Computed values

According to BEEF-vdW on rev-vdW-DF2 geometries, an ordered monolayer of the sulfonic acid C8H18O3S (R-SO3H → RSO3* + ½ H2, R = octyl) on bare Ni(111) (3.21 molecules per nm², 1 per cell) (remark: not checked against measurements) has a SAM formation energy per molecule vs the unfunctionalized surface and gas-phase precursor (negative if exothermic) of -1.16 eV and a bare-substrate work function of 5.27 eV.
At the rev-vdW-DF2 level, an ordered monolayer of the thiol C10H5F17S (R-SH → RS* + H*, R = 1H,1H,2H,2H-perfluorodecyl, H* on a surface anion) on bare (001) surface of the monoclinic polymorph of ZrO2 (2.48 molecules per nm², 2 per cell) (remark: not checked against measurements; the surface may rebuild to a lower form; includes a rearrangement of the surface) shows a SAM formation energy per molecule vs the unfunctionalized surface and gas-phase precursor (negative if exothermic) of -2.23 eV and a SAM formation energy per area vs the unfunctionalized surface and gas-phase precursor (favorable when negative) of -5.5 eV/nm².